We ran TASK on Al2SiO5/GaN(0001) interface with a nearby oxygen vacancy (1.5 Å into the amorphous Al2SiO5 from interface 2, the N face, (000-1), of GaN against Al2SiO5, at a site bonded to 2 Al + 1 Si) (remark: one site in one model; the defect moves or rebonds away from this site; its rebonding leaves an atom further out short of a bond; a lower structure may be missing; the same calculation in HSE06 missed its lab check) and found that its Et − Ev (+2/0), GaN is 2.88 eV.
When Ga vacancy near the pseudomorphic Al0.5Ga0.5N/GaN(0001) interface (3.5 Å into the Al0.5Ga0.5N from interface 2, the N face, (000-1), of GaN against Al0.5Ga0.5N, at a site bonded to 4 N) is calculated with HISS (remark: one site in one model; a metastable level in HSE06; a broken-symmetry spin state; the same calculation in HSE06 missed its lab check), the Et − Ev (+1/0), GaN is 1.23 eV.